First-principles data

Compound & Space group & System & Theory & Remark & Result \\
\hline
tetragonal IrPt₂Pd & P4/mmm & - & DFT-PBEsol & - & bulk modulus 282 GPa \\
cubic VFe₄Pd & F4̄3m & - & DFT (r2SCAN) & doubtful & density 8.154 g/cm³; mean distance to the nearest neighbour 2.521 Å; lattice constant a 6.769 Å; mean distance from the V site to its 16 nearest neighbours 2.836 Å \\
TiNi4Al5 & P4/mmm & on the lattice of CoNi4Al5 & OFR2 & - & density of states within about 0.2 eV of the Fermi level 0.440 states/eV per atom \\
tetragonal LaRu₂Si₂N & I4/mmm & uniaxial [110] strain of +1.5% & DFT (r2SCAN) & - & mean transverse strain -0.446 % \\
tetragonal BaSrW₂O₈ & I4̄m2 & - & N12 & - & volume 17.9 Å³/atom \\
cubic Ru₂GaGe & Fm3̄m & - & DFT-PBEsol & - & lowest optical phonon at the zone centre (negative if imaginary) 171.6 cm⁻¹ \\
Zr2CSb & P63/mmc & - & MS1 & - & density of states within about 0.2 eV of the Fermi level 0.483 states/eV per atom \\
trigonal In₅AlN₄As₂ & P3m1 & - & rVV10 & doubtful: it includes the strain energy of another functional's geometry & formation energy -0.01 eV/atom \\
trigonal TlCdRhF₆ & P312 & - & hybrid DFT (HSE06) & without LO-TO splitting & highest zone-center phonon 519 cm-1 \\
cubic AgCu & Pm3̄m & cell parameters taken from PdCu & DFT (r2SCAN) & - & density of states within about 0.2 eV of the Fermi level 0.259 states/eV per atom; mean Fermi velocity 13.61 10⁵ m/s; Drude plasma energy (mean over directions) 9.588 eV; resistivity times mean free path, ρλ (mean over directions) 7.104 10⁻¹⁶ Ω m² \\
tetragonal K₂CdSiTe₄ & I4̄2m & - & hybrid DFT (HSE06) & - & volume 34.0 Å³/atom \\
monoclinic KNa₃C₄N₄ & Pm & - & DFT (LDA) & - & calculated band gap 5.62 eV \\
rhombohedral KLaTe₂ & R3̄m & - & r2SCAN+D4 & - & formation energy -1.75 eV/atom \\
orthorhombic RaAu₂Br₆ & Immm & - & hybrid DFT (HSE06) & doubtful: it relaxed to a cell whose proportions differ from the given one's by over 8% & density of states within about 0.2 eV of the Fermi level 0.106 states/eV per atom \\
tetragonal Sc₂HfGa & P4/mmm & - & DFT-PBEsol & - & calculated band gap 0.00 eV \\
Si2Se3S & P21 & - & r2SCAN+D4 & - & energy of mixing from SiS2 and SiSe2 in the P21/c structure 3.043 meV/atom \\